HSE06 run on Zr4PtCu, (100) film, thickness ≈ 10 Å, Nb substituted for the outermost Zr finished: density of states N(E) averaged over approximately EF ± 0.2 eV = 0.727 states/eV per atom
r2SCAN run on NbIr(001) surface in P21/m, no. 11, 19.5 Å thin film finished: density of states N(E) averaged over approximately EF ± 0.2 eV = 0.676 states/eV per atom
HSE06 run on RhNi2Zn3 in P4/mmm, no. 123, point defect Co_Ni, substitution level 1/8 finished: density of states N(E) averaged over approximately EF ± 0.4 eV = 0.241 states/eV per atom
LDA run on Zr6RuTe2 in P-62m finished: enthalpy of formation = -0.64 eV/atom
mBEEF run on Ga3AlTeSe3 in P3m1, Br substituting for Te (next to 3 Al), 1 in 6 (remark: doubtful: the moment doesn't fit the electron count, so bands are partly filled on this k-mesh) finished: net spin magnetic moment per cell = 0.587 Bohr magnetons, maximum atom-resolved spin moment = 0.025 Bohr magnetons
PBEsol run on Ta3Au(110) surface in P4/mmm, no. 123, 4.8 Å thin film finished: E_vac − EF = 4.59 eV
r2SCAN run on Ti6Rh8NiPd in I4/mmm, no. 139 finished: enthalpy of formation = -0.71 eV/atom
SevenNet-l3i5 (machine-learned potential) run on Zr2Co2Au in P4/mbm finished: Hill shear modulus = 39.68 GPa, Hill-averaged Young's modulus = 109.2 GPa, C11 = 189.3 GPa, C12 = 130.6 GPa, C13 = 121.7 GPa, C33 = 191.2 GPa
HSE06+D3 run on HfSn2S3Se3 in R3, no. 146, sheet, thickness of 3 layers finished: calculated band gap = 0.96 eV
HSE06 run on ZnPbTi4N2 in P-6m2, no. 187, point defect Co_Ti (site 2 of 2), substitution level 1/16 finished: density of states N(E) averaged over approximately EF ± 0.4 eV = 0.392 states/eV per atom
PET-MAD-S 1.6 (machine-learned potential) run on Cu2HfSe3 in P21/m, no. 11 finished: Hill shear modulus = 22.26 GPa, Hill-averaged Young's modulus = 56.74 GPa, largest normal-mode wavenumber at the simulation cell's Brillouin-zone center = 243.6 cm-1, νH = 0.275, longitudinal wave speed cL in a polycrystal = 3.190 km s⁻¹, isotropic aggregate VS = 1.778 km s⁻¹
r2SCAN+D3(BJ)-ATM run on In4Al3PAs6 in R3m, no. 160, point defect Al_As (q = 0) (site 3 of 6), 42-site supercell (remark: doubtful: the moment doesn't fit the electron count, so bands are partly filled on this k-mesh) finished: net spin magnetic moment per cell = 0.667 Bohr magnetons, maximum atom-resolved spin moment = 0.095 Bohr magnetons
AM05 run on Cs2Se2O5 in P1, no. 1, point defect V_Cs (q = 0) (7-fold site), 27-site supercell finished: net spin magnetic moment per cell = 1 Bohr magnetons, maximum atom-resolved spin moment = 0.142 Bohr magnetons
r2SCAN run on ScNbPt2Sn2 in Pmn21, no. 31, point defect Sc_i (q = 0), 24-site supercell finished: calculated gap between the highest occupied and lowest unoccupied levels = 0.060 eV
PBEsol run on PtTa2S4Se2, Br substituting for Se in a sheet, 1 in 10 finished: ΔE_sub = 0.05 eV
optB88-vdW run on In3Bi3Se8 in R-3m, no. 166, point defect Si_Bi, substitution level 1/6 (remark: doubtful: it includes the strain energy of another functional's geometry) finished: ΔE_sub = 0.89 eV
r2SCAN run on Sc2Co2Si in Immm, no. 71 finished: V/N = 15.0 Å³/atom
PBEsol run on UIrSi3 in I4mm, (100) surface, 4.1 Å film finished: magnetic moment per atom = 0.39 μ_B/atom
WC run on TiCo2Al2 in I4/mmm, no. 139 finished: maximum atom-resolved spin moment = 1.285 Bohr magnetons
HSE06 run on NaBa3SbO6 in R-3c, no. 167, point defect Na_Sb (q = 0), 44-atom cell, μi = μi(pure element) (remark: doubtful: it includes the strain energy of another functional's geometry) finished: formation enthalpy = 9.04 eV
HSE06 run on Mg2TiSiN4 in Pmn21 finished: calculated maximum gap around the Fermi energy = 4.013 eV, calculated gap between the highest occupied and lowest unoccupied levels = 4.013 eV
rigid-ion Morse (force field) run on ZnSnO3 in Pnc2, no. 30 (remark: without LO-TO splitting) finished: highest Γ-point phonon frequency = 801 cm-1
HSE06 run on NaP, (001) film, roughly 10 angstroms thick finished: calculated band gap = 1.71 eV
r2SCAN run on BaCaLa in P4/nmm, no. 129, point defect Ca_La (q = 0), 24-site supercell finished: average outward breathing displacement of the defect's nearest neighbours = 0.043 Å, maximum displacement of a host atom from its unrelaxed position = 0.125 Å
r2SCAN+rVV10 run on HfNiSi2(100) surface in P4/nmm, no. 129, 11.0 Å thin film finished: surface formation energy = 2.28 J m⁻²
PET-OMat-S+D3(BJ) (machine-learned potential) run on ScClI2 in C2/m, sheet, 1 layer finished: cleaving energy = 0.18 J m⁻²
HSE06 run on Rb3NiO2 in P41212, no. 92, point defect V_Rb (q = 0) (4-fold site), 24-site supercell finished: calculated gap between the highest occupied and lowest unoccupied levels = 0.536 eV, net spin magnetic moment per cell = 5 Bohr magnetons, maximum atom-resolved spin moment = 1.449 Bohr magnetons
r2SCAN+rVV10 run on MgMnO2 in C2/m, no. 12, point defect V_Mg (q = 0), 32-atom cell, μi = μi(pure element) (remark: doubtful: it includes the strain energy of another functional's geometry) finished: formation enthalpy = 3.59 eV
HSE06 run on ordered NbAs0.5P0.5 in C2, no. 5, point defect Si_P (site 2 of 2), substitution level 1/9 (remark: doubtful: it includes the strain energy of another functional's geometry) finished: ΔE_sub = 1.62 eV
PBEsol run on Sr2Cu3Al6 in P-62m, (10-10) surface, 6.7 Å film (remark: doubtful) finished: density of states N(E) averaged over approximately EF ± 0.2 eV = 0.404 states/eV per atom
HSE06 run on Ca2Ta2O7 in Fd-3m, Fe substituting for Ta, 1 in 8 (remark: doubtful) finished: calculated maximum gap around the Fermi energy = 0.799 eV
MACE-MPA-0 (machine-learned potential) run on Ta5Pt(110) surface in C2/m, no. 12, 9.5 Å thin film finished: surface formation energy = 2.57 J m⁻²